crystal & symmetry & method & computed E$_{g}$^dir [eV] \\
\hline
Mn$_{5}$Si$_{3}$O$_{12}$ & Ia$\bar{3}$d & PBE+U & 1.28 \\